Computed values

r2SCAN run on cubic Rh [Fm3̄m, cubic], compressive loading in the [100] direction, uniaxial stress state (remark: past the first instability in r2SCAN) finished: length of the most stretched Rh–Rh bond at 12% compressive strain = 2.833 Å, length of the most stretched Rh–Rh bond at 13% compressive strain = 2.852 Å, length of the most stretched Rh–Rh bond at 14% compressive strain = 2.874 Å